Simulation summary

## hexagonal La2O3 (P-3m1), C on La's site, net spin 3 μB at charge +4 and 2 μB at charge +3, in a metastable form at charge +3
HSE06 results
remark: it has rearranged away from the named sites; the same atoms are lower as another defect; the spin is unsure; from an extrapolated curve; such values missed their lab check
lattice relaxation energy in charge state +4, starting from the relaxed structure of charge state +3: 0.97 eV
Huang–Rhys factor on the q = +4 potential energy surface, starting from the q = +3 structure: 37

## aluminium nitride (AlN), Ir_Al, M_tot = 0 μ_B at q = +2, M_tot = 1 μ_B at q = +1
r2SCAN results
remark: such values missed their lab check
lattice relaxation energy in charge state +2, starting from the relaxed structure of charge state +1: 0.68 eV
Huang–Rhys factor on the q = +2 potential energy surface, starting from the q = +1 structure: 12
effective phonon energy ħΩ in charge state +2, along the +2/+1 configuration coordinate: 47 meV
lattice relaxation energy in charge state +1, starting from the relaxed structure of charge state +2: 0.72 eV
Huang–Rhys factor on the q = +1 potential energy surface, starting from the q = +2 structure: 13
effective phonon energy ħΩ in charge state +1, along the +2/+1 configuration coordinate: 48 meV

## cubic diamond (carbon), Tc_C, M_tot = 2 μ_B at q = +1, M_tot = 1 μ_B at q = 0
HISS results
remark: such values missed their lab check
lattice relaxation energy in charge state +1, starting from the relaxed structure of charge state 0: 0.04 eV
Huang–Rhys factor on the q = +1 potential energy surface, starting from the q = 0 structure: 0.37
effective phonon energy ħΩ in charge state +1, along the +1/0 configuration coordinate: 98 meV
lattice relaxation energy in charge state 0, starting from the relaxed structure of charge state +1: 0.04 eV
Huang–Rhys factor on the q = 0 potential energy surface, starting from the q = +1 structure: 0.38
effective phonon energy ħΩ in charge state 0, along the +1/0 configuration coordinate: 98 meV

## beta-trisilicon tetranitride (P6_3/m), Va_N–C_Si, N site surrounded by 3 Si atoms averaging 1.74 Å away, m_tot(q = -2) = 1 μB, m_tot(q = -3) = 0 μB, q = -3 not in its ground-state configuration
HISS results
remark: the same atoms are lower as another defect; such values missed their lab check
lattice relaxation energy in charge state -2, starting from the relaxed structure of charge state -3: 0.79 eV
Huang–Rhys factor on the q = -2 potential energy surface, starting from the q = -3 structure: 12
effective phonon energy ħΩ in charge state -2, along the -2/-3 configuration coordinate: 56 meV
lattice relaxation energy in charge state -3, starting from the relaxed structure of charge state -2: 0.71 eV
Huang–Rhys factor on the q = -3 potential energy surface, starting from the q = -2 structure: 11
effective phonon energy ħΩ in charge state -3, along the -2/-3 configuration coordinate: 55 meV